Computed values

Within PBEsol, the cubic IrMn₂Si (110) surface in F4̄3m, no. 216 (4.1 Å thick film) is found to have a density of states N(E) averaged over approximately E_F ± 0.2 eV of 0.727 states/eV per atom, a spin polarization around the Fermi energy of -48.38 % and a highest spin moment of any atom of 3.817 μ_B. The S_Bi defect (4-fold site) in orthorhombic Bi₃IrO₇ in Cmcm, no. 63 (on 1 of 12 sublattice sites) was studied in r²SCAN (remark: doubtful: the cell's symmetry or starting geometry may have kept it from a lower structure), where its ΔE_sub equals 4.21 eV.